Computed values

* AgZn2GaSe4 (I-42m): r²SCAN density ρ 5.45 g/cm³, energy relative to the most stable decomposition products 9 meV/atom, atomization energy per atom 3.03 eV atom⁻¹